According to ωB97X-D3(BJ), gaseous Mo(vtms)(CO)5 (name: pentacarbonyl(vinyltrimethylsilane)molybdenum) has a Hirshfeld charge on Mo of 0.22 e, a Hirshfeld charge on the vinyltrimethylsilane ligand of 0.00 e, a lowest CO ligand charge (Hirshfeld) of -0.08 e and a highest q_Hirshfeld among the carbonyl ligands of -0.04 e.